formula	space group	case	functional	remark	result
Ga3AlP4	P-43m	Ti on Ga's site, an ordered alloy	r²SCAN with HSE06 band edges	such peaks were too low in GaN; this method missed its lab check on levels	emission peak if radiative (electron capture at charge +1) 1.24 eV
bixbyite scandium oxide	-	O-site Si (Si_O)	hybrid DFT (HSE06)	a further charge may be stable	highest stable charge 6 e; lowest stable charge -2 e
hydroxylated α-Al2O3(0001), with 15.3 bridging OH per nm²	-	band of the symmetric Mo-F stretch of F bonded to Mo (mixed with the Al-O stretch of OH bonded to two Al; bend of OH bonded to two Al; one mode per cell) at the reacting site before the step O-H* + O-MoF5* → (O)2MoF4* + HF (earlier: MoF6 binds at O-H and loses F as HF), 1.4 nm² cell	rev-vdW-DF2	-	mean length of the stretching bonds 1.871 Å
unsupported 6-cation-layer (001) slab cleaved from ferroelectric o-HfO2 (Pca21)	-	polar axis [001], 4 H2O added to each side of the 26 Å² surface cell, positive and negative refer to the as-cut polarization	r²SCAN+rVV10	not checked against measurements; the film left that phase as it relaxed, and what it became depends on the search; some molecules are loosely bound and turn easily; sensitive to the arrangement of H	vacuum level at the polarization's positive face minus that at its negative face -1.54 eV
IrAl growth by thermal ALD on mixed Al/Ir-terminated IrAl(110) with the pulse sequence Ir(acac)(CO)2–Al(CH3)2Cl–H2	-	doses: 10 Pa for 2 s then 100 Pa for 10 s then 100 Pa for 10 s, with 5 s purges, acac: acetylacetonate	a mean-field microkinetic model on optB88-vdW//rev-vdW-DF2 (worse than guessing on published processes)	this model missed its lab check; growth from the precursor alone may be false; the model has no sink for the precursor's carbon, so any that stays limits growth; some by-products' volatility is assumed; no growth of IrAl, with solid Al2O3 favoured; that may be false, as this functional puts deposition too far uphill; not yet steady	net Ir growth per cycle (100 °C) 0.015 atoms/nm²
HfSSe-on-HfS2 bilayer with the HfSSe layer ordered Se-Hf-S upward, in the intermediate stacking midway between AbC AbC and AbC BcA	-	stacking order: bottom → top, anions: uppercase, in-plane lattices: strained to match	r²SCAN+rVV10	not checked against measurements	energy relative to AbC AbC stacking 23.24 meV per unit cell; interlayer spacing between the facing atomic planes 3.236 Å; electrostatic potential step (vacuum above minus below) 41.1 mV
gas-phase conversion of ReCl5 to Re(SiH3)Cl4 via silylation by Si2H6 with release of SiH3Cl	-	-	ωB97X-D3(BJ)	-	reaction entropy at 298 K and 1 bar 19.8 J/(mol K); zero-point contribution to the reaction enthalpy 1.9 kJ/mol
zinc-blende ZnS	F-43m	interstitial Ta	hybrid DFT (HSE06)	a lower state may be missing; this method missed its lab check on levels	emission width at 300 K (hole capture at charge +1) 0.43 eV